Within r2SCAN-D4//ωB97X-D3(BJ), the gas-phase electron-impact dissociative ionization e + SbH2I → SbHI⁺ + H + 2e (remark: not checked against measurements) is found to have a thermochemical threshold Eth(0 K) of 10.76 eV.

An arsenic atom occupying an antimony lattice site in zinc-blende indium(III) antimonide (F-43m, #216) was studied in r2SCAN+rVV10, where its Q_Bader(As), q = 0 equals -0.80 e.

Within binary-encounter-Bethe (BEB) theory on Hartree-Fock orbitals with an ωB97M-V threshold, gaseous SiMe2(SH) (name: dimethyl(sulfanyl)silicon) (remark: not checked against measurements) is found to have a total ionisation cross section σ_ion for 50 eV electrons of 13.0 Å², a total ionisation cross section σ_ion for 70 eV electrons of 13.3 Å², a total ionisation cross section σ_ion for 100 eV electrons of 12.6 Å², a total ionisation cross section σ_ion for 200 eV electrons of 9.52 Å², a total ionisation cross section σ_ion for 500 eV electrons of 5.38 Å² and a total ionisation cross section σ_ion for 1000 eV electrons of 3.21 Å².

Within r2SCAN ΔSCF on r2SCAN+rVV10 geometries, an O atom (in CO; bonded to C; accepting an H bond from N) of reacted CO (turned into CH2NO (with NH2 from the slab, on Si)) on Si(100)-(2×1), with one NH2 and one H on each dimer, and every NH2 on the same side of the row (coverage 0.85 per nm²) (remark: other products may be lower; less sure, as electrons probably drifted into a level that the hole pulls down) is found to have an O 1s core ionization energy (relative to the vacuum level of the surface with no adsorbate, calibrated using one experimental peak) of 534.96 eV.

Within HSE06 on r2SCAN geometries, an H atom (of a hydroxyl; nearest O at 0.979 and 1.88 Å; its O has Ga at 1.99 Å (which has 5 O), Zn at 2.01 Å (4 O), Zn at 2.18 Å (5 O)) at interstitial H (charge +1; as a hydroxyl; nearest metals Zn at 2.4 Å, Ga at 2.5 Å, Zn at 2.7 Å, Zn at 2.7 Å and Zn at 2.7 Å) in amorphous 1:1:4 indium-gallium-zinc oxide (remark: such values missed their lab check, which had only other elements; a learned potential made the glass; includes a lasting rearrangement of the glass) is found to have a nuclear quadrupole coupling constant C_Q of ²H of 0.252 MHz and an electric-field-gradient (EFG) asymmetry η of 0.01.

Within ωB97M-V/SMD//B3LYP-D4 with no outer waters and a literature proton hydration energy, the reaction [Fe(C3H2O4)(H2O)4]⁺(aq) ⇌ [Fe(C3H2O4)(OH)(H2O)3](aq) + H⁺(aq) (ligand, in any protonation state: malonate) (remark: this method missed its lab check; the method's mean absolute error on like measurements is 4.1 log units) is found to have a pK_a at 25 °C of -0.3 and a standard Gibbs energy of reaction (ΔrG°) at 25 °C of -2.0 kJ mol⁻¹.

Within ωB97M-V/C-PCM//B3LYP-D4, the aqueous oxidation of the Ge-H bond of GeH(GeH3)F-H (a cluster model of germanium) by peracetic acid (3 further explicit waters, etchant at 1 mol/L, multistep oxidation) (remark: this method missed its lab check; the change with temperature is unreliable; B3LYP-D4 and ωB97M-V disagree, so the saddle may be misplaced; probably too high, as this functional overestimates saddles with a long O-O bond; ωB97M-V's barriers for Ge and SiGe are far above those from measured etch rates) is found to have a common logarithm of the transition-state theory (TST) rate per bond per second in 1 molar etchant at 80 °C of -8.6.

tetragonal ZrO2 (P42/nmc) with cation sites 3.12% occupied by Sn and O sites 3.12% vacant, uncompensated (fully relaxed, single Zr31SnO62 SQS) was studied in GGA-PBEsol (remark: not checked against measurements), where its mean optical dielectric constant equals 5.96.

An O atom (bonded to 2 In and 1 Ga; 3.44 Å from the defect) (the higher in coupling of 2 such) at an O vacancy (charge 0; the missing O was bonded to 1 In and 2 Ga; nearest metals Ga at 2.0 Å, In at 2.0 Å, Ga at 2.7 Å, Ga at 3.2 Å and In at 3.5 Å) in amorphous In-Ga oxide (In:Ga = 3:1) was studied in HSE06 on r2SCAN geometries (remark: such values missed their lab check; a learned potential made the glass), where its ¹⁷O QCC (C_Q) equals 5.82 MHz.

the gas-phase reaction MoCl5 + Si(NH2)4 → Mo(NHSi(NH2)3)Cl4 + HCl (second reactant: a molecular model of an amino group; surface modeled: silicon nitride) was studied in ωB97M-V//ωB97X-D3(BJ) (ωB97X-V for some structures) (remark: not checked against measurements; another of the model's groups binds in the highest saddle, which may lie too low), where its ΔH‡ (298 K, doublet path, vs. separated reactants) equals -18.2 kJ mol⁻¹.

An oxygen vacancy defect adjacent to interstitial hydrogen in tetragonal hafnium orthosilicate (I4_1/amd, #141) (charge +1, Cs symmetry, local vibrational mode: the 2nd highest of 2, a bend or wag of H across its bond to Si, in a phonon gap) was studied in RPBE at r2SCAN's lattice (remark: its lab check passed, but had no case like this; the H fills the vacancy), where its harm. freq. equals 759 1/cm.

Within PBE0-D3(BJ), the gas-phase reaction TeH(OMe) → TeH + OMe is found to have an interatomic distance from tellurium to the oxygen atom of the leaving ligand in the reactant of 1.957 angstrom, a total Wiberg-Mayer bond order to the dissociating ligand of 0.82, a relaxed force constant of the cleaved bond, before cleavage of 317 N/m, a q_Bader(leaving ligand) in the reactant of -0.55 e and a vertical electronic dissociation energy (unrelaxed fragments) of 228 kJ mol⁻¹.